Sc3TiC2Se2 (No. 156)
functional: DFT (r2SCAN)
intensity reflection coefficient at 450 nm: 36 %
intensity reflection coefficient at 550 nm: 41 %
intensity reflection coefficient at 633 nm: 42 %
intensity reflection coefficient at 650 nm: 42 %

BaCu2Si (No. 166)
functional: hybrid DFT (HSE06)
computed band-gap energy: 0.00 eV

Ba4Zn4N (No. 139)
functional: DFT (r2SCAN)
elastic stiffness C11: 41.2 GPa
elastic stiffness C12: 15.7 GPa
elastic stiffness C13: 16.1 GPa
elastic stiffness C33: 56.0 GPa
elastic stiffness C44: 12.6 GPa
elastic stiffness C66: 15.5 GPa

YScCu2Ge2 (No. 164)
functional: DFT (r2SCAN)
compression modulus: 101 GPa

VRh3In2 (No. 123)
functional: DFT (r2SCAN)
d(log moment)/d(log volume): 1.64
inverse volume compressibility: 183 GPa

Y5PtBi2 (Pnma)
functional: r2SCAN+rVV10
elastic stiffness C44: 52.2 GPa
elastic stiffness C55: 28.4 GPa
elastic stiffness C66: 42.2 GPa

CaYNi2As2 (No. 164)
functional: DFT (r2SCAN)
bare conduction-electron plasma energy Ep: 3.54 eV
unscreened plasma energy (minimum over polarisation directions): 0.59 eV
lowest plasmon energy: 15.21 eV
αs (opaque sample): 51 %
VLT (10 nm film): 39 %
width of the photon-energy range with hyperbolic dispersion: 0.15 eV

Sn5Sb (No. 191)
functional: DFT (r2SCAN)
Fermi-level density of states g(EF) in the presence of SOC: 0.44 per eV per atom

C16H14NPS2 (No. 7)
functional: r2SCAN + SOC
valence-band spin splitting Δv: 0.00 meV
spin splitting of the conduction band: 2 meV

PbPu(AsO4)2 (No. 12)
functional: r2SCAN shifted to the HSE06 gap
threshold energy for direct absorption of 1 per micrometer: 3.55 eV
computed excess of the optical onset over the energy gap: 0.48 eV
threshold energy for direct absorption of 10 per micrometer: 4.75 eV
direct contribution to the absorption coefficient at 589 nm: 0.00 per μm
ideal solar cell efficiency for a 0.5 μm thick absorber with direct absorption only: 1.4 %

La2AgScTe5 (No. 36)
functional: r2SCAN+rVV10
effective hole mass parallel to a: 0.19 m₀
hole eff. mass (c direction): 0.63 m₀
b-axis hole mass mh,b: 1.0 m₀

KMoO(PO4)Cl (No. 129)
functional: r2SCAN+U
occupation n_3p per K atom: 6.0
VBM-referenced center of mass of the occupied K 3p partial DOS: -12.07 eV
occupation n_4d per Mo atom: 3.5
VBM-referenced center of mass of the occupied Mo 4d partial DOS: -4.59 eV
occupation n_3p per P atom: 1.0
VBM-referenced center of mass of the occupied P 3p partial DOS: -6.26 eV

NaPm(SeO4)2 (No. 119)
functional: DFT (r2SCAN)
remark: 4f levels left out
computed band-gap energy: 4.46 eV

K3ScSb2S6 (No. 12)
functional: r2SCAN+rVV10
mean atomic volume: 24.6 Å^3/atom

Nb4MoSn2Si (I4/mcm)
functional: DFT (r2SCAN)
Im ε_inter at ħω = 0.5 eV: 72
Im ε_inter at ħω = 0.75 eV: 44
Im ε_inter at ħω = 1 eV: 43
Im ε_inter at ħω = 1.25 eV: 41
Im ε_inter at ħω = 1.5 eV: 32
Im ε_inter at ħω = 2 eV: 25

Y3Co8Ga (No. 160)
functional: DFT (r2SCAN)
principal component of the electric field gradient at the gallium site: -1.09 ×10²¹ V/m²
(Vxx − Vyy)/Vzz at the Ga site: 0.00
Ga NQCC (absolute value): 4.52 MHz
highest ν_NQR(Ga): 2.26 MHz